Ru-Al compound RuAl (Pm-3m), surface step with line direction [1-10] on the (110) plane, unreconstructed single-layer step, vicinal (3 3 -1) surface, terrace width 8.9 Å, most stable edge termination in PBEsol at mid-range chemical potentials, lowest-coordinated atom 7-fold Al, excess of 0.5 Al atoms per period relative to bulk plus terraces, for the 7-fold coordinated Al atom (cutoff 3.09 Å) by DFT-PBEsol → atomic shift from the bulk-truncated position perpendicular to the vicinal plane (positive toward the vacuum) -0.16 angstrom, mean signed deviation of bond lengths from their bulk values -2.6 %